Calculated properties

formula	space group	system	method	remark	result
Rb2ThF6	P-62m	-	DFT-r2SCAN	without LO-TO splitting	highest optical phonon frequency at Γ 442 cm^-1
Cu3AsSe4	No. 121	under uniaxial strain of +3% in the [100] direction	DFT-PBE	-	mean atomic volume 22.4 Å³ per atom
GeCSi6	No. 146	(0001) in-plane biaxial strain of -2%	DFT-PBE	-	mean density of states in a window of roughly ±0.2 eV centred on E_F 0.152 states/eV per atom; E_strain 7.692 meV atom⁻¹; half-trace of the in-plane stress tensor (compression negative) -3.716 GPa
AlTaO4	Pbcn	-	DFT-PBE	-	calculated band gap 3.29 eV
VSn2S6	-	nanosheet, +2% in-plane biaxial strain	DFT-PBEsol	doubtful	average nearest-neighbour interatomic distance 2.446 Å; z_max − z_min of the atomic positions 2.986 Å; minimum distance from S to its nearest neighbors 2.336 Å; maximum first-shell bond length around sulfur 2.638 Å
Zn3GeO4	No. 160	(0001) in-plane biaxial strain of +1.5%	rev-vdW-DF2	-	E_strain 3.759 meV atom⁻¹; half-trace of the in-plane stress tensor (compression negative) 3.350 GPa
CdHg4Se5	No. 119	-	Stillinger-Weber (force field)	-	mean atomic volume 28.1 Å³ per atom
Ga6Al2P7As	No. 156	-	DFT-PBEsol	-	calculated E_g (direct) 1.222 eV